DFT results

According to r2SCAN, Ba2TiO3(TeO3) (R3, no. 146) has a splitting of the top two valence bands of 1.59 eV.
According to r2SCAN, CaAgPO4 (Cmcm, no. 63) has a splitting of the top two valence bands of 0.00 eV.